Computed values

a-InGaZnO (In:Ga:Zn = 3:2:1), O atom (bonded to 1 In, 1 Ga and 2 Zn; 3.49 Å from the defect) at an O vacancy (charge +2; the missing O was bonded to 1 In, 2 Ga and 1 Zn; nearest metals Zn at 2.4 Å, Ga at 2.5 Å, In at 2.8 Å, Ga at 2.9 Å and Ga at 3.5 Å) by LAK on r2SCAN geometries (remark: such values missed their lab check; a learned potential made the glass) -> ¹⁷O quadrupole coupling C_Q (eQV_zz/h) -1.77 MHz
a-InGaZnO (In:Ga:Zn = 2:3:1), O atom (bonded to 2 Ga and 1 Zn; 1.84 Å from the defect) at interstitial H (charge -1; as a hydroxyl; nearest metals Zn at 2.3 Å, Ga at 2.5 Å, In at 2.7 Å, In at 3.0 Å and Ga at 3.1 Å) by HSE06 on r2SCAN geometries (remark: such values missed their lab check; a learned potential made the glass; it may ionize in a larger cell; metals trap two of the electrons, and in HSE06 such forms are almost never as stable as charge +1; includes a lasting rearrangement of the glass) -> ¹⁷O quadrupole coupling C_Q (eQV_zz/h) -5.21 MHz
a-GaZnO (Ga:Zn = 1:1), O atom (neighbours Ga at 1.85 Å (which has 4 O), Zn at 1.89 Å (4 O), Zn at 1.98 Å (4 O), Ga at 2.17 Å (5 O); 2.5 Å from the defect) at interstitial H (charge -1; as H on metal; nearest metals Ga at 1.6 Å, Zn at 2.2 Å, Ga at 2.5 Å, Zn at 2.9 Å and Zn at 3.0 Å) by HSE06 on r2SCAN geometries (remark: such values missed their lab check; a learned potential made the glass; usually not the lowest form at this charge) -> ¹⁷O quadrupole coupling C_Q (eQV_zz/h) -2.19 MHz, asymmetry η$_Q$ of the quadrupole coupling tensor 0.65
a-InGaO (In:Ga = 1:2), O atom (bonded to 1 In and 2 Ga; 3.46 Å from the defect) at an O vacancy holding two H (charge +2; as one H on metal and a hydroxyl; the missing O was bonded to 3 Ga; nearest metals Ga at 1.8 Å, Ga at 2.3 Å, Ga at 2.7 Å, Ga at 3.0 Å and Ga at 3.0 Å) by HSE06 on r2SCAN geometries (remark: such values missed their lab check; a learned potential made the glass) -> ¹⁷O quadrupole coupling C_Q (eQV_zz/h) 4.46 MHz
a-InGaZnO (In:Ga:Zn = 1:2:1), O atom (bonded to 3 Ga; 3.73 Å from the defect) at interstitial H (charge -1; as a hydroxyl; nearest metals Ga at 2.2 Å, Zn at 2.4 Å, Zn at 2.5 Å, Ga at 2.5 Å and Zn at 2.6 Å) by r2SCAN (remark: such values missed their lab check; a learned potential made the glass; metals trap two of the electrons, and in HSE06 such forms are almost never as stable as charge +1; includes a lasting rearrangement of the glass) -> ¹⁷O quadrupole coupling C_Q (eQV_zz/h) 5.59 MHz, asymmetry η$_Q$ of the quadrupole coupling tensor 0.37
a-InGaZnO (In:Ga:Zn = 5:1:6), O atom (bonded to 1 In, 1 Ga and 2 Zn; 3.65 Å from the defect) at interstitial H (charge +1; as a hydroxyl; nearest metals Zn at 2.4 Å, In at 2.5 Å, In at 2.6 Å, In at 2.7 Å and In at 3.0 Å) by LAK on r2SCAN geometries (remark: such values missed their lab check; a learned potential made the glass; the structure isn't a minimum in HSE06) -> ¹⁷O quadrupole coupling C_Q (eQV_zz/h) -1.70 MHz
a-InGaO (In:Ga = 2:1), O atom (bonded to 1 In and 2 Ga at 1.83 to 2.21 Å), sample 4, generated by quenching, no defect introduced by r2SCAN (remark: such values missed their lab check; a learned potential made the glass) -> ¹⁷O quadrupole coupling C_Q (eQV_zz/h) 4.93 MHz, asymmetry η$_Q$ of the quadrupole coupling tensor 0.71
a-InZnO (In:Zn = 2:1), O atom (bonded to 4 Zn; 2.60 Å from the defect) at an O vacancy holding two H (charge 0; as two H on metals; the missing O was bonded to 2 In and 2 Zn; nearest metals Zn at 2.1 Å, In at 2.3 Å, In at 2.5 Å, In at 3.0 Å and Zn at 3.3 Å) by HSE06 on r2SCAN geometries (remark: such values missed their lab check; a learned potential made the glass; includes a lasting rearrangement of the glass) -> ¹⁷O quadrupole coupling C_Q (eQV_zz/h) 2.42 MHz